crystal; space group; case; functional; remark; result
a free-standing (001) film of 8 cation layers cut from monoclinic (P21/c) Hf0.5Zr0.5O2; -; Hf and Zr in alternate planes, with 2 × (O replaced by 2 F) on each face per 27 Å² cell; r2SCAN+rVV10; not checked against measurements; "ECN of cation layer 1 from the higher-vacuum-level face 6.5; ECN of cation layer 2 from the higher-vacuum-level face 6.8; ECN of cation layer 3 from the higher-vacuum-level face 6.8; ECN of cation layer 4 from the higher-vacuum-level face 6.8; ECN of cation layer 5 from the higher-vacuum-level face 6.8; ECN of cation layer 6 from the higher-vacuum-level face 6.8"
Zr–Tl pair (neutral atoms, isolated); -; lowest electronic state found, relative to the separate atoms; scalar-relativistic PBE0; "not checked against measurements; lacks spin-orbit coupling, which matters here"; "interatomic potential at 1.8 Å 11.37 eV; interatomic potential at 2 Å 4.631 eV; interatomic potential at 2.2 Å 1.113 eV; interatomic potential at 2.4 Å -0.613 eV; interatomic potential at 2.6 Å -1.321 eV"
sinoite (N2OSi2); -; aluminum substitutional on silicon; r2SCAN with HSE06 band edges; "a further charge may be stable; this method missed its lab check"; "most positive stable charge 0.00 e; lowest stable charge state -1 e"
wurtzite ZnO with Ca on 25% of the cation sites; -; (0001) film at 0% biaxial strain, one quasi-random Zn36Ca12O48 cell, single domain; DFT (LDA); not checked against measurements; "C11 182 GPa; C12 121 GPa; C13 109 GPa; C33 143 GPa; C44 35 GPa"
fcc Cu(111) under a thin melt-quenched Cu2O layer; -; layer of 41 atoms per nm², mean of 2 samples, 89 Å² surface cell; LAK + Boltzmann transport; "the same calculation in r2SCAN missed its lab check; a learned potential made the layer"; "degree of diffuse electron scattering, 1 - p (0 when purely specular) 0.641; excess resistivity × film thickness per surface, thick-film limit 7.52 μΩ cm nm"
product complex of the gas-phase abstraction Ir(MeCp)(chd) + O → Ir(cyclo[C(CH2)CHCHCHCH])(chd) + OH; -; "triplet; chd: 1,3-cyclohexadiene"; ωB97X-D3(BJ); -; "C-H bond length (bond that breaks during the reaction) 4.37 angstrom; C–H Mayer BO (bond cleaved in the reaction) 0.00; O–H separation for the bond created by the reaction 0.96 angstrom; O–H Mayer BO (bond made in the reaction) 0.96"
amorphous Al2O3 with 7.2 OH/nm²; -; "reaction C6H4N3* + H* → benzotriazole at a full inhibitor layer of benzotriazole (bound by benzotriazole + OH* → C6H4N3* + H2O; 3.6 per nm²), 1.11 nm² cell"; transition-state theory on rev-vdW-DF2//r2SCAN+rVV10; "r2SCAN+rVV10 missed its lab check on layers' densities and losses; one patch of a glass that a learned potential made; other bonds change too; the loss may only thin the layer; the slab has a lower form"; "log10 of the site-normalized net reaction rate in s⁻¹ at 150 °C, with competing channels neglected 1.6; log10 of the site-normalized net reaction rate in s⁻¹ at 250 °C, with competing channels neglected 4.7; log10 of the site-normalized net reaction rate in s⁻¹ at 350 °C, with competing channels neglected 6.8; log10 of the site-normalized net reaction rate in s⁻¹ at 450 °C, with competing channels neglected 8.2"
CTa2; P-3m1; ruthenium diffusion via vacancies, on Ta's site, paired with a vacancy of Ta, rich limits set by the pure elements or spontaneous vacancies, ignoring other compounds; DFT-r2SCAN; "this method missed its lab check; a structure wasn't relaxed in its final electronic state; diffusion in real samples may be far faster"; "Ea for diffusion, equilibrium cv, Ta-rich 8.16 eV; Ea for diffusion, equilibrium cv, C-rich 7.06 eV"